Calculated properties

RuCo3 (11-20) (P-6m2) (7.7 Å thick film) was studied in DFT (LDA), where its work function equals 4.77 eV. Within DFT-r2SCAN, MnCo3 (11-20) (P-6m2) (6.1 Å thick film) is found to have a work function of 4.16 eV. Within PET-OMat-S (machine-learned potential), SrLa4Se5 (110) (I4/mmm) (9.1 Å thick film) is found to have a surface energy of 0.41 J m-2. Within DFT-HSE06, a neutral Se vacancy in WSeTe (Pmmn) (24-atom cell) is found to have a calculated largest energy gap near the Fermi level of 0.740 eV and a calculated highest occupied to lowest unoccupied eigenvalue gap of 0.740 eV. Neutral Rh on the U site (next to 12 Si) in U₂RhSi₃ (P6/mmm, hexagonal) (relative to the pure elements, supercell of 36 atoms) was studied in DFT-PBEsol, where its defect formation enthalpy ΔHf equals 0.94 eV. ScCuSnS3 (110) (Cmc21) (10.8 Å thick film) was studied in WC, where its IP equals 5.17 eV. Au2Ag3 (Fdd2) was studied in DFT (LDA), where its average DOS within approximately ±0.2 eV of the Fermi level equals 0.280 states/eV per atom. The (0001) surface of NpPd3 (P63/mmc) (7.1 Å film) was studied in DFT-PBEsol, where its net spin moment equals 0.86 μ_B/atom. Within DFT-r2SCAN, the (11-20) surface of LiVSe2 (R3m) (13.4 Å film) is found to have an IP of 4.75 eV. A 2D slab of HfSeH2 (R-3m) (layer number N = 1) was studied in HSE06+D3, where its calculated electronic band gap equals 1.50 eV. Within DFT-r2SCAN, Sc4FeCo3 (Fmmm) is found to have a volume per atom of 14.9 Å³/atom. V2FeS4 (Pm) was studied in DFT-r2SCAN (remark: doubtful), where its E_mix (ref. V3S4 and Fe3S4, both P63/m) equals 37.58 meV atom⁻¹.